[DFT (r2SCAN)] ZrAg (P4/nmm), on the lattice of TiAg (remark: without LO-TO splitting): highest phonon wavenumber at q = 0 (without LO–TO splitting) = 259 1/cm
[AM05] α-zirconium (P63/mmc, #194): ρ_0λ along c = 9.420 10⁻¹⁶ Ω m²
[DFT-PBEsol] YInGeMoS8 (I-4m2): formation energy from the elements = -0.6 eV per atom
[DFT (r2SCAN)] orthorhombic Cd3SeTe2 (Imm2, #44), at 8 GPa: computed energy gap = 1.4 eV
[rev-vdW-DF2] hexagonal WSeTe (P-6m2, #187), +1% biaxial strain in the (0001) plane: strain perpendicular to the (0001) plane = -0.474 %
[WC] hexagonal Tl3Mg (P63/mmc, #194), -1.5% uniaxial strain along [11-20]: computed energy gap = 0.0 eV
[DFT-PBE] thiospinel tricobalt tetrasulfide, +3.6% shear strain between [110] and [001]: near-Fermi-level density of states (DOS, window half-width ≈ 0.4 eV) = 0.665 states/eV per atom, E(ε) − E(0) = 2.921 meV/atom, σ_shear = 1.843 GPa
[DFT-PBE] rhombohedral ordered PbS0.5Se0.5 (R-3m, #166): Hill-averaged shear modulus G_H = 28.56 GPa, aggregate Young's modulus Y (VRH) = 71.91 GPa, second-order elastic constant C11 = 85.69 GPa, second-order elastic constant C12 = 26.41 GPa, second-order elastic constant C13 = 37.30 GPa
[DFT-PBEsol] trigonal K3B2Nb3O12 (P31m, #157), +0.8% biaxial strain in the (0001) plane: computed direct band gap = 2.209 eV
[PET-OMat-S (machine-learned potential)] hexagonal tungsten phosphide (P-6m2, #187), +3% biaxial strain in the (0001) plane: lowest zone-centre optic mode frequency (negative when imaginary) = 328.1 1/cm
[rSCAN] fcc aluminum, at 6 GPa: near-Fermi-level density of states (DOS, window half-width ≈ 0.2 eV) = 0.335 states/eV per atom, Fermi velocity averaged over the Fermi surface = 15.41 10⁵ m/s
[DFT (r2SCAN)] Sb2Sr2CaCu2O8 (I4/mmm): computed energy gap = 0.0 eV